Formula & Space group & Case & Method & Remark & Result \\
\hline
PdCu₂H₂ & I4/mmm, no. 139 & at the lattice parameters of Li₂PdH₂ & PBEsol & - & product of resistivity and electron mean free path along the c direction 31.91 10⁻¹⁶ Ω m² \\
Cd₂MgS₃ & P6₃mc, no. 186 & - & PBE & - & bulk modulus K 54 GPa \\
ReO3-type aluminium fluoride & - & (001)-plane biaxial strain: +2% & PBEsol & - & effective mass of electrons 0.55 mₑ \\
gallium tantalate & Cmc2₁, no. 36 & (010)-plane biaxial strain: -2% & PET-OMat-S (machine-learned potential) & - & volume per atom 13 Å³ per atom \\
SnNi₂CaO₆ & Amm2, no. 38 & - & PBE+U & - & max. atomic spin moment ms 1.440 Bohr magnetons \\
LiGaAs2O7 & C2 & - & PBEsol & - & calculated band gap Eg 2.8 eV \\
Ni₂CaSe₄ & Fd-3m, no. 227 & - & MACE-MPA-0 (machine-learned potential) & - & heat of formation -0.5 eV/atom \\
B₃NP₂ & P3m1, no. 156 & - & GFN1-xTB (tight binding) & - & S-wave velocity of the polycrystalline material 6.876 km s⁻¹; Debye temperature derived from elastic moduli 1052 K \\
Fe₄HoSi₆ & I-42m, no. 121 & - & PBE & - & lattice constant a 6.033 Å; c 8.393 Å \\
Ge₃Bi₂Te₆ & R3m, no. 160 & (0001)-plane biaxial strain: +0.5% & rev-vdW-DF2 & - & DOS near EF (about ±0.4 eV) 0.245 states/eV per atom \\
NiCoFe₂ & P4/mmm, no. 123 & - & PBEsol & - & volume per atom 11 Å³ per atom \\
ZnPbO₂ & P4/nmm, no. 129 & (001)-plane biaxial strain: +3% & PBEsol & without LO-TO splitting & highest optical phonon frequency at Γ 468 cm-1 \\
GaCaLiAs₂ & P3m1, no. 156 & (0001)-plane biaxial strain: -1.2% & PBEsol & - & volume per atom 20 Å³ per atom \\
ZrHfS₄ & P-3m1, no. 164 & - & LDA & - & volume per atom 21 Å³ per atom \\
NbW2Mo3S6Se6 & P-62m & +3% uniaxial strain along [0001], other dimensions held & GFN1-xTB (tight binding) & - & DOS near EF (about ±0.4 eV) 0.294 states/eV per atom; strain energy Es 3.429 meV/atom; stress along the uniaxial loading direction (positive for tension) 1.878 GPa \\
HfZr₃O₈ & C2/c, no. 15 & - & SevenNet-l3i5 (machine-learned potential) & - & heat of formation -3.4 eV/atom \\